First-principles data

Crystal, Method, "Relative contribution of phonon coherences to the lattice thermal conductivity at 300 K (BTE, r2SCAN+U) [%]", Average phonon linewidth-to-frequency ratio at 300 K from the Boltzmann transport equation with r2SCAN+U [%]
double perovskite Ba2MnMoO6, Boltzmann equation in r2SCAN+U, 9.96, 2.91